Calculated properties

Ni solutes at the symmetric Σ11 (113)[1-10] tilt boundary in fcc Rh, substitutional at Rh site, 2.78 solute atoms/nm² | r2SCAN + Landauer transport (remark: this method missed its lab check on pure metals' clean boundaries; what a magnetic solute adds depends strongly on the functional; the functionals differ on the solute's moment; may not be converged) | specific resistance of one spin channel alone (spin up): 0.541 fΩ m² | specific resistance of one spin channel alone (spin down): 0.436 fΩ m²
Mn at the Σ5 (210)[001] symmetric tilt grain boundary in fcc Cu, substituting for Cu, 3.5 solute atoms per nm² | PBEsol + Landauer transport (remark: the same calculation in r2SCAN missed its lab check on pure metals' clean boundaries; what a magnetic solute adds depends strongly on the functional; may not be converged) | specific resistance of one spin channel alone (spin up): 0.344 fΩ m² | specific resistance of one spin channel alone (spin down): 0.803 fΩ m²
substitutional Mn on the Ru site at the Σ5(310)[001] symmetric tilt grain boundary of CsCl-type RuAl, GB solute coverage = 1.18 atoms nm⁻² | r2SCAN + Landauer transport (remark: this method missed its lab check on pure metals' clean boundaries; what a magnetic solute adds depends strongly on the functional; may not be converged) | specific resistance of one spin channel alone (spin up): 4.51 fΩ m² | specific resistance of one spin channel alone (spin down): 4.48 fΩ m²
substitutional Mn on Al sites at the Σ5 (210)[001] STGB in L1₂ Al3Sc, GB solute coverage = 2.68 atoms nm⁻² | r2SCAN + Landauer transport (remark: this method missed its lab check on pure metals' clean boundaries; what a magnetic solute adds depends strongly on the functional; may not be converged) | specific resistance of one spin channel alone (spin up): 5.52 fΩ m² | specific resistance of one spin channel alone (spin down): 3.91 fΩ m²
hcp Ru(0001) / 45.6 O atoms nm⁻² / hcp Ru(0001), bottom-up layer sequence, 0° between close-packed rows | r2SCAN + Landauer transport (remark: this method missed its lab check on sharp joins of pure metals; an idealized interface; a lower structure may exist) | specific resistance of one spin channel alone (spin up): 13.5 fΩ m² | specific resistance of one spin channel alone (spin down): 9.53 fΩ m²
hcp-Ti (21-33) twin GB | r2SCAN + Landauer transport (remark: this method missed its lab check; a lower structure may exist; may depend on the cell's size) | specific resistance of one spin channel alone (spin up): 5.32 fΩ m² | specific resistance of one spin channel alone (spin down): 5.03 fΩ m²
substitutional Mn on Ni sites at the Σ3 (111)[1-10] STGB in CsCl-structured NiAl, GB solute coverage = 1.76 atoms nm⁻² | PBEsol + Landauer transport (remark: the same calculation in r2SCAN missed its lab check on pure metals' clean boundaries; what a magnetic solute adds depends strongly on the functional; may not be converged) | specific resistance of one spin channel alone (spin up): 1.49 fΩ m² | specific resistance of one spin channel alone (spin down): 2.58 fΩ m²
Co substituting for Si at the Σ3 (112)[1-10] symmetric tilt grain boundary in fluorite CoSi2, GB solute coverage = 0.96 atoms nm⁻² | r2SCAN + Landauer transport (remark: this method missed its lab check on pure metals' clean boundaries; what a magnetic solute adds depends strongly on the functional; the functionals differ on the solute's moment; may not be converged) | specific resistance of one spin channel alone (spin up): 3.50 fΩ m² | specific resistance of one spin channel alone (spin down): 3.62 fΩ m²
bcc Mo(110)/Mo(110) interface with 35.6 × 10¹⁴ O atoms/cm² between the two sides, bottom-up layer sequence, 0° between close-packed rows | PBEsol + Landauer transport (remark: the same calculation in r2SCAN missed its lab check on sharp joins of pure metals; an idealized interface; a lower structure may exist) | specific resistance of one spin channel alone (spin up): 17.4 fΩ m² | specific resistance of one spin channel alone (spin down): 16.7 fΩ m²